First-principles data

Task: estimate the r²SCAN result for Mg-site La (La_Mg) in MgZn₂O₃ in Pmm2 (1 in 8).
Answer: unit cell dimension a 3.280 angstrom, lattice parameter b 9.807 angstrom, unit-cell parameter c 4.544 angstrom, average bond length at the dopant site (4 nearest neighbors) 2.267 angstrom and atomic volume change ΔΩ/Ω0 3.234 %